First-principles data

r²SCAN gives triclinic NbO₅Ta (P1̄) a modulus of elasticity in shear of 70 GPa and a Young modulus of 178 GPa.
r²SCAN predicts that antiferroelectric orthorhombic NaNbO₃ (Pbcm) has a modulus of elasticity in shear of 68 GPa and a Young modulus of 171 GPa.
r²SCAN predicts that tetragonal CaNi₂Si₂ (I4/mmm) has a modulus of elasticity in shear of 63 GPa and a Young modulus of 159 GPa.
r2SCAN+U gives rhombohedral La₇Mo₇O₃₀ (R3̄) a modulus of elasticity in shear of 55 GPa and a Young modulus of 143 GPa.
r²SCAN gives orthorhombic Al₉Co₃La₂ (Cmcm) a modulus of elasticity in shear of 71 GPa and a Young modulus of 174 GPa.
r2SCAN+rVV10 gives hexagonal BiInSn (P6₃/mmc) a modulus of elasticity in shear of 20 GPa and a Young modulus of 54 GPa.
r²SCAN predicts that monoclinic In₃Ni₂O₈Sn (C2/m) has a modulus of elasticity in shear of 45 GPa and a Young modulus of 123 GPa.
r2SCAN+U gives triclinic CaCo₆O₁₂ (P1̄) a modulus of elasticity in shear of 48 GPa and a Young modulus of 120 GPa.
r²SCAN predicts that orthorhombic Ca₅GeSnTe₃ (Amm2) has a modulus of elasticity in shear of 26 GPa and a Young modulus of 65 GPa.
r2SCAN+rVV10 gives cubic Ba₂BiHgO₆ (Fm3̄m) a modulus of elasticity in shear of 18 GPa and a Young modulus of 52 GPa.
r2SCAN+rVV10 gives MgH2 (P-3m1) a modulus of elasticity in shear of 15 GPa and a Young modulus of 38 GPa.
r²SCAN predicts that hexagonal AgAsGa₂S₂ (P6₃mc) has a modulus of elasticity in shear of 30 GPa and a Young modulus of 78 GPa.
r²SCAN predicts that orthorhombic C₂MnY (Cmcm) has a modulus of elasticity in shear of 118 GPa and a Young modulus of 289 GPa.
r2SCAN+rVV10 predicts that monoclinic Bi₆LiNaPbSn (P2₁/m) has a modulus of elasticity in shear of 12 GPa and a Young modulus of 32 GPa.
r²SCAN predicts that orthorhombic Na₅NiO₄ (Pbca) has a modulus of elasticity in shear of 21 GPa and a Young modulus of 54 GPa.
r²SCAN gives cubic GaGeNi₂ (Fm3̄m) a modulus of elasticity in shear of 28 GPa and a Young modulus of 80 GPa.
r²SCAN gives rhombohedral Mo₃ScTi₃ (R3̄) a modulus of elasticity in shear of 50 GPa and a Young modulus of 136 GPa.
r²SCAN gives monoclinic Bi₃Ge₃LaS₉Se₃ (Cc) a modulus of elasticity in shear of 20 GPa and a Young modulus of 48 GPa.
r²SCAN gives cubic Mg₃MoN₄ (P4̄3m) a modulus of elasticity in shear of 66 GPa and a Young modulus of 170 GPa.
r2SCAN+rVV10 gives orthorhombic GeK₂MgO₄ (Pca2₁) a modulus of elasticity in shear of 29 GPa and a Young modulus of 75 GPa.
r²SCAN gives orthorhombic GaO₄RhZn (Imma) a modulus of elasticity in shear of 76 GPa and a Young modulus of 202 GPa.
r²SCAN predicts that MgZrIrGa (P-3) has a modulus of elasticity in shear of 35 GPa and a Young modulus of 94 GPa.
r²SCAN gives rhombohedral Mg₂NNa₂ (R3̄m) a modulus of elasticity in shear of 14 GPa and a Young modulus of 37 GPa.
r2SCAN+U gives trigonal O₈TiW₃ (P3m1) a modulus of elasticity in shear of 127 GPa and a Young modulus of 318 GPa.